First-principles data

PBEsol + dilute-defect thermodynamics predicts that Al3Ru2 in I4/mmm (0.2 at% Ru above stoichiometry) (remark: the same calculation in r2SCAN missed its lab check on diffusion in compounds; uses lower magnetic states in which it wasn't relaxed) has a total effective activation energy Qc for diffusion parallel to the c axis by the Al antisite/vacancy defect pair at 300 °C, sum of formation and migration terms of 9.56 eV.

r2SCAN ΔSCF on r2SCAN+rVV10 geometries gives a C atom (bonded to 3 H and Al; one of 2 alike) of intact adsorbed AlHMe2 on Ru(0001)-(2×2) with 0.25 ML of O in hcp sites (adsorbed at a surface density of 0.99 × 10¹⁴ per cm²) (remark: its lab check passed, but had no case like this; partly dissociated, with a bond stretched by over 18%; at best metastable, as a reacted form is lower) an EB(C 1s) (EF = 0, calibrated to one experimental line) of 282.60 eV.

transition-state theory on RPBE with r2SCAN+rVV10's prefactor predicts that a single P adatom on the Cu(111) surface (remark: the same calculation in r2SCAN+rVV10 missed its lab check on barriers; only a scale, as the barrier is under 3 kT) has a hopping rate per path in the easiest direction at 25 °C of 2.4e+11 s⁻¹, a hopping rate per path in the easiest direction at 100 °C of 4.3e+11 s⁻¹, a hopping rate per path in the easiest direction at 250 °C of 8.4e+11 s⁻¹ and a hopping rate per path in the easiest direction at 400 °C of 1.2e+12 s⁻¹.

PBEsol ΔSCF on r2SCAN+rVV10 geometries predicts that a surface N atom (bonded to 2 Si, and to Al of the adsorbate; 1.5 Å below the adsorbate-free surface's top heavy atom) beside the adsorbed product of the step N-H* + AlCl3 → N-AlCl2* + HCl on Si3N4(0001) (β phase, NH2: 6.0 nm⁻², NH: 6.0 nm⁻²) (adsorbed at a surface density of 0.67 × 10¹⁴ per cm²) (remark: its lab check passed, but had no case like this; the product may have lower forms) has a N 1s BE (vs. E_vac of the adsorbate-free surface, one-point calibration to experiment) of 400.21 eV and a N 1s binding energy shift relative to the substrate peak of -0.34 eV.

r2SCAN+rVV10 predicts that the band of the bend of OH bonded to Si (the higher in wavenumber of 2 such; one mode per cell) at the reacting site before the step O-H* + O-SiH3* → (O)2SiH2* + H2 (earlier: SiH3(NiPr2) binds at O-H and loses NiPr2 as HNiPr2) on amorphous SiO2 with 4.1 OH per nm² (1.5 nm² cell) (remark: not checked against measurements; one small patch, and a learned potential made the glass) has an integrated IR absorption intensity per cell, polarised along the surface normal of 78 km/mol.

ωB97M-V//ωB97X-D3(BJ) predicts that the gas-phase dissociation Me2SO2⁺ → CH3SO2 + CH3⁺ (parent molecule: dimethyl sulfone) (remark: not checked against measurements) has a 0 K dissociation energy of 2.26 eV.

HSE06 on r2SCAN geometries gives an O atom (neighbours Ga at 1.89 Å (which has 5 O), Ga at 1.92 Å (5 O), In at 2.13 Å (5 O); 2.59 Å from the defect) at an O vacancy holding one H (charge +1; as H on metal; the missing O was bonded to 3 In and 1 Ga; nearest metals Ga at 2.1 Å, In at 2.2 Å, In at 2.3 Å, In at 2.6 Å and Zn at 3.6 Å) in a-In–Ga–Zn–O with cation ratio In:Ga:Zn = 3:2:1 (remark: such values missed their lab check; a learned potential made the glass; the sign means little, as η is near 1) an electric quadrupole coupling constant C_Q of the O-17 nucleus of 4.96 MHz and a η (EFG) of 0.99.

DFT-r2SCAN gives a Zn atom (neighbours O at 1.93, 1.96, 2.00 and 2.02 Å; nearest metal Zn at 2.92 Å; 3.73 Å from the defect) at interstitial H (charge +1; as a hydroxyl; nearest metals Zn at 2.2 Å, Zn at 2.4 Å, Zn at 2.5 Å, Ga at 2.5 Å and In at 2.7 Å) in amorphous In-Ga-Zn oxide (In:Ga:Zn = 1:1:2) (remark: not checked against measurements; a learned potential made the glass; without the cell's charged background, about 0.2 eV higher per unit of positive charge; with the core hole its sign may differ) a ΔEB(Zn 1s, initial state) with respect to the pristine-film Zn average of 0.54 eV and a Zn 1s binding energy shift in the initial-state approximation, relative to the same atom without the defect of 0.56 eV.

transition-state theory on CCSD(T)//PBE0-D3(BJ) predicts that the gas-phase reaction SnH3(NiPr2) → SnH3(NHiPr) + propene (remark: not checked against measurements) has a log10 of the HPL rate constant k∞ in s⁻¹ at 200 °C of -15.1, a log10 of the HPL rate constant k∞ in s⁻¹ at 300 °C of -10.1 and a log10 of the HPL rate constant k∞ in s⁻¹ at 400 °C of -6.6.

optB88-vdW//r2SCAN+rVV10 gives the reaction MoOCl4 → MoOCl3* + Cl* at a full inhibitor layer of aniline (bound by aniline → C6H6N* + ½ H2; 2.6 per nm²), less one molecule per cell, on clean molybdenum (110) surface (surface cell area 1.54 nm²) (remark: not checked against measurements) an apparent activation energy relative to the separated reactants of -5.34 eV and a transition-state energy relative to the adsorbed state of 0.22 eV.

PBEsol on rescaled r2SCAN geometries (VASP) gives lithium replacing gold at the intrinsic stacking fault on the (111) plane in Au in Fm-3m (relative to the bulk site) (remark: not checked against measurements) an E_seg (hexagonal stacking, 1.2 Å from the fault midplane) of 0.026 eV, an E_seg (cubic stacking, 3.6 Å from the fault midplane) of 0.013 eV and an E_seg (cubic stacking, 6.0 Å from the fault midplane) of 0.006 eV.

DFT-HSE06 gives near-interfacial nitrogen vacancy in the Si4O5N2/Si(001) system (3.7 Å deep in the a-Si4O5N2 layer measured from interface 2, bonded to 3 Si) (remark: one site in one model; this method missed its lab check) an isotropic Si-29 hyperfine coupling constant of the atom with the largest spin density, charge state 0 of -763.7 MHz.

LAK + Boltzmann transport with a constant mean free path predicts that filled β-Mn-type Re2Mo3C (geometry optimized at the r²SCAN level) (remark: the same calculation in r2SCAN missed its lab check) has a low-field ordinary Hall constant at 295 K (positive if hole-like) of -0.222 ×10⁻¹⁰ m³/C.

rev-vdW-DF2 gives the reaction MoH* + H* → Mo* + H2* on Si-terminated hexagonal MoSi2(10-11) (remark: this method missed its lab check; probably too high; only an estimate, as no saddle converged) an activation energy relative to the separately adsorbed reactants of 0.76 eV.

PBE0-D4//rev-vdW-DF2 predicts that solid Zn(tmeda)(C3H9SiTe)2 (C3H9SiTe has SMILES C[Si](C)(C)[Te-]) (disordered molecular crystal modeled as ordered, space group P21/c, 4 formula units in the primitive cell) (remark: the same calculation in rev-vdW-DF2 missed its lab check on differences between like compounds) has a static energy of sublimation ΔE_sub, phonons and molecular vibrations excluded of 131.0 kJ/mol, an enthalpy of sublimation at 298 K, estimated as the static sublimation energy minus 2RT of 126.0 kJ/mol and a D4 dispersion correction to the static sublimation energy of 122.1 kJ/mol.

HSE06 ΔSCF on r2SCAN+rVV10 geometries predicts that a C atom (in C5H8O2; bonded to H and 2 C) of reacted acetylacetone (enol) (inserted into a surface Si-Si bond) on silicon (100) surface (2×1) whose dimers each carry one hydrogen atom and one OH group, with all the groups on the same side of the row (adsorbed at a surface density of 0.85 × 10¹⁴ per cm²) (remark: other products may be lower) has a C 1s BE (vs. E_vac of the adsorbate-free surface, one-point calibration to experiment) of 288.66 eV.

DD-r2SCAN predicts that Co in an interstitial position in alpha-Al2O3 (total spin moment of 1 μB in the 0 charge state and 0 μB in the -1 charge state) (remark: one charge is never the lowest (negative U); a lower electronic state was found; such values missed their lab check) has a vertical photoionisation energy for electron release from charge state -1 of 3.37 eV and a vertical emission energy for radiative hole capture at charge state -1 of 6.78 eV.

CCSD(T)//ωB97X-D3(BJ) predicts that the gas-phase dissociative ionization e⁻ + Si(OMe) → Si⁺ + OCH3 + 2 e⁻ (remark: not checked against measurements) has a thermodynamic threshold energy at 0 K of 12.66 eV.

ωB97M-V//ωB97X-D3(BJ) predicts that the gas-phase oxidative addition of H2O to Pt(PF3)3 to form PtH(OH)(PF3)3 (remark: this method missed its lab check on transition metals' reaction enthalpies; a species has a lower, rearranged form) has a ΔH_rxn at 298 K of 94.3 kJ/mol, a ΔG_rxn (100 °C, 1 bar) of 146.8 kJ/mol, a ΔG_rxn (200 °C, 1 bar) of 161.2 kJ/mol, a ΔG_rxn (300 °C, 1 bar) of 175.5 kJ/mol and a ΔG_rxn (400 °C, 1 bar) of 189.6 kJ/mol.

LAK on r2SCAN geometries predicts that an In atom (bonded to 5 O; 3.38 Å from the defect) at interstitial H (charge +1; as a hydroxyl; nearest metals Ga at 2.2 Å, Ga at 2.5 Å, Ga at 2.7 Å, In at 2.8 Å and Ga at 3.3 Å) in amorphous In-Ga-Zn oxide (In:Ga:Zn = 2:2:1) (remark: such values missed their lab check, which had only other elements; a learned potential made the glass) has a QCC C_Q for In-115 of -385 MHz.

r2SCAN+rVV10 gives a C atom (in C6H17HfN2; bonded to 2 H, N and C; one of 2 alike) of the adsorbed product of the step O-Hf(NEtMe)3* → O-HfH(NEtMe)2* + MeN=CHMe (earlier: Hf(NEtMe)4 binds at O-H and loses NEtMe as HNEtMe) on hydroxylated (-111) surface of monoclinic HfO2 with 2.3 terminal and 2.3 bridging OH groups per nm² (adsorbed at a surface density of 0.76 × 10¹⁴ per cm²) (remark: the product may have lower forms) an internuclear distance of the carbon-hydrogen bond of 1.10 Å, an internuclear distance of the carbon-nitrogen bond of 1.45 Å, a carbon–carbon bond length of 1.52 Å and a height z (z = 0 at the top heavy atom of the adsorbate-free surface) of 3.8 Å.

r2SCAN+rVV10 on r2SCAN geometries predicts that an interstitial Al in porous organosilicate glass (SiCOH) (methyl:Si ratio 2:3) (+1 charge state, average over supercells) (remark: not checked against measurements; the glass is a bond-switching model) has a barrier for 10 Å migration out of its deepest site of 3.59 eV.

r2SCAN+rVV10 gives SiMe3(NMe2) adsorbed on bare RuO2(110) (coverage 0.85 per nm², reacted: split into SiC3H9 (on O) and C2H6N (on Ru), 1 Si-N bond opened) (remark: this method missed its lab check; the slab's magnetism is unchecked; the slab's magnetism is probably much exaggerated; other products may be lower) an energy of reactive adsorption from the gas phase, negative for exothermic adsorption of -3.32 eV.

r2SCAN-D4//ωB97X-D3(BJ) predicts that the electron-induced dipolar dissociation of gaseous CoCl2(C2H4) into Cl⁻ and CoCl(C2H4)⁺ (remark: not checked against measurements) has a thermodynamic threshold energy at 0 K of 7.72 eV.

transition-state theory on optB88-vdW//r2SCAN+rVV10 gives (1,3-cyclohexadiene)(p-cymene)ruthenium adsorbed on amorphous TiO2 surface with an OH density of 4.1 nm⁻² (surface cell area 1.46 nm²) (remark: not checked against measurements; one patch of a glass that a learned potential made) an Arrhenius activation energy of molecular desorption at 250 °C of 1.43 eV, a 150 °C rate constant for desorption as the intact molecule, as log10(k/s⁻¹) of 1.6, a 250 °C rate constant for desorption as the intact molecule, as log10(k/s⁻¹) of 4.8, a 350 °C rate constant for desorption as the intact molecule, as log10(k/s⁻¹) of 7.0 and a 450 °C rate constant for desorption as the intact molecule, as log10(k/s⁻¹) of 8.6.

harmonic transition-state theory on RPBE//rev-vdW-DF2 gives the reaction Al(EtCp)Cl2* → AlCl2* + (EtCp)* on Al/Ni-terminated NiAl(110) (remark: the saddle has no imaginary mode on a rigid slab) a base-10 logarithm of the forward reaction rate constant in s⁻¹ at 200 °C of 7.2, a base-10 logarithm of the forward reaction rate constant in s⁻¹ at 300 °C of 8.1, a base-10 logarithm of the forward reaction rate constant in s⁻¹ at 400 °C of 8.8, a log10 of the reverse rate constant in s⁻¹ at 300 °C, per site at unit coverages of 9.8 and a log10 of the reactive sticking probability at 300 °C of -8.1.

r2SCAN+rVV10 gives Ag(100) an Ag d-band center relative to EF, topmost layer of -4.38 eV.

B2GP-PLYP-D3(BJ)//ωB97X-D3(BJ) predicts that gaseous tBu (name: tert-butyl radical) (remark: not checked against measurements; the ion is at best metastable) has an anion vertical electron detachment energy (VEDE) of 0.32 eV.

ωB97M-V/SMD//B3LYP-D4 predicts that the first transition state in the aqueous cleavage of the Zr-O bond of Zr(OH)3-OSi(OH)3 (a cluster model of a silicate of Zr) by F⁻ (3 further explicit waters, etchant at 1 mol/L, a path on which the metal first binds the new group; at this point: Zr-F forms) has a Zr(central)–O(leaving) Wiberg index of 0.75, an intrinsic atomic orbital partial charge on the central zirconium atom of 1.77 e, an IAO charge q(O) of the leaving atom of -0.97 e and a bond order (Wiberg) of the nascent Zr–F bond of 0.06.

ωB97M-V//ωB97X-D3(BJ) predicts that gas-phase bond cleavage in SeO2F⁻ yielding SeOF + O⁻ (remark: not checked against measurements) has a 0 K dissociation energy of 5.30 eV.

optB88-vdW on rev-vdW-DF2 geometries predicts that an ordered monolayer of the phosphonic acid C12H24F3O3P (R-PO(OH)2 → RPO3H* + ½ H2, R = 12,12,12-trifluorododecyl) on bare W(110) substrate (grafting density 4.04 molecules/nm², 2 per simulation cell) (remark: this kind of calculation missed its lab check; such changes were mostly too negative; noisy by about 0.05 eV) has a change in work function after coating (Δφ) of -1.78 eV.

DFT-r2SCAN gives an In atom (bonded to 6 O; 3.82 Å from the defect) at interstitial H (charge -1; as H on metal; nearest metals In at 1.8 Å, In at 2.0 Å, In at 2.9 Å, In at 3.0 Å and Ga at 3.0 Å) in a-In–Ga–Zn–O with cation ratio In:Ga:Zn = 4:1:1 (remark: not checked against measurements; a learned potential made the glass; usually not the lowest form at this charge; without the cell's charged background, about 0.2 eV higher per unit of positive charge; with the core hole its sign may differ) a ΔEB(In 1s, initial state) with respect to the pristine-film In average of -0.36 eV and an In 1s binding energy shift in the initial-state approximation, relative to the same atom without the defect of -0.17 eV.